ωB97M-V//ωB97X-D3(BJ) run on SiHI2⁺ formation from gas-phase SiH2I2 (e⁻ + SiH2I2 → SiHI2⁺ + H + 2e⁻) (remark: not checked against measurements) finished: thermochemical threshold energy at 0 K = 11.04 eV